{"formula": "CuCd2GaTe4", "sg": "I-42m, no. 121", "xc": "DFT (r2SCAN)", "crystal density [g/cm^3]": 5.80, "E_compound − E_competing phases [meV/atom]": 25, "cohesive energy per atom [eV/atom]": 2.68}
{"formula": "Ag4Sn3Se8", "sg": "R-3m, no. 166", "xc": "r2SCAN+rVV10", "crystal density [g/cm^3]": 6.41, "E_compound − E_competing phases [meV/atom]": 27, "cohesive energy per atom [eV/atom]": 3.27, "Fermi-level density of states [per eV per atom]": 0.21}
{"formula": "NaLiS", "sg": "P4/nmm, no. 129", "xc": "DFT (r2SCAN)", "crystal density [g/cm^3]": 1.97, "E_compound − E_competing phases [meV/atom]": -10, "cohesive energy per atom [eV/atom]": 3.27}
{"formula": "ZnSnSbP", "sg": "Cc", "xc": "r2SCAN+rVV10", "crystal density [g/cm^3]": 5.31, "E_compound − E_competing phases [meV/atom]": 24, "cohesive energy per atom [eV/atom]": 3.02}
{"formula": "Th2C", "sg": "Fd-3m", "xc": "DFT (r2SCAN)", "crystal density [g/cm^3]": 10.51, "E_compound − E_competing phases [meV/atom]": 52, "cohesive energy per atom [eV/atom]": 6.74, "Fermi-level density of states [per eV per atom]": 0.84}
{"formula": "KSn4S8", "sg": "C2/m, no. 12", "xc": "r2SCAN+rVV10", "crystal density [g/cm^3]": 3.48, "E_compound − E_competing phases [meV/atom]": 27, "cohesive energy per atom [eV/atom]": 3.67, "Fermi-level density of states [per eV per atom]": 0.23}
{"formula": "CaCoGeO4", "sg": "Pnma, no. 62", "xc": "r2SCAN+U", "crystal density [g/cm^3]": 4.33, "E_compound − E_competing phases [meV/atom]": -6}
{"formula": "Mg2RuSi2", "sg": "C2/m, no. 12", "xc": "DFT (r2SCAN)", "crystal density [g/cm^3]": 4.08, "E_compound − E_competing phases [meV/atom]": 30, "cohesive energy per atom [eV/atom]": 4.18, "Fermi-level density of states [per eV per atom]": 0.36}
{"formula": "ThFe4Co", "sg": "P-6m2, no. 187", "xc": "DFT (r2SCAN)", "crystal density [g/cm^3]": 9.39, "E_compound − E_competing phases [meV/atom]": 64, "cohesive energy per atom [eV/atom]": 4.91, "Fermi-level density of states [per eV per atom]": 0.63}
{"formula": "KTa3O8", "sg": "P21/c", "xc": "DFT (r2SCAN)", "crystal density [g/cm^3]": 7.55, "E_compound − E_competing phases [meV/atom]": 56, "cohesive energy per atom [eV/atom]": 6.94}
{"formula": "YBiO3", "sg": "R3c, no. 161", "xc": "r2SCAN+rVV10", "crystal density [g/cm^3]": 7.41, "E_compound − E_competing phases [meV/atom]": 62, "cohesive energy per atom [eV/atom]": 5.68}
{"formula": "Sc7Ru2Te2", "sg": "Imm2, no. 44", "xc": "DFT (PBEsol)", "crystal density [g/cm^3]": 5.51, "E_compound − E_competing phases [meV/atom]": 31, "Fermi-level density of states [per eV per atom]": 0.93}